N-covered Al(100) at a coverage of 12.6 N atoms/nm², starting from the clean surface, removal of one surface atom as Al(g), 1.27 nm² cell
functional: RPBE//r²SCAN+rVV10
remark: not checked against measurements; a rebuilt layer, which a real surface needn't reach; an upper bound
energy required for removal at the least strongly held site found, any ligands being taken from the surface: 3.04 eV

α-cristobalite SiO₂(101) slab bearing 4.9 single silanols (≡Si-OH) per square nanometer of surface, band of the O-H stretch of OH bonded to Ta (3 modes per cell) at the reacting site before the step Ta-O-H* + HfCl4 → Ta-O-HfCl3* + HCl (earlier: TaCl5 binds at O-H and loses Cl as HCl, then H2O replaces the grafted group's Cl with OH, releasing HCl (four times)), 1.6 nm² cell
functional: r²SCAN+rVV10
remark: such values missed their lab check in r2SCAN+rVV10
intensity-weighted mean harmonic frequency: 3820 1/cm
Morse-corrected vibrational frequency: 3636 1/cm
harmonic frequency of the deuterated isotopologue (D replacing H): 2781 1/cm